Computed values

crystal & case & functional & remark & minimum segregation energy over all sites, referenced to an interstitial site in bulk NiSi (negative = attractive) [eV] \\
\hline
B interstitial solute at the (111) TB in MnP-type NiSi & 1 solute atom per 1.14 nm² & PBEsol & not checked against measurements & -1.73 \\